| Compound | System | Method | Ionization potential [eV] |
|---|---|---|---|
| SeSn₂Te | nanosheet, in-plane ε_xx = ε_yy = +1% | hybrid DFT (HSE06) | 4.6 |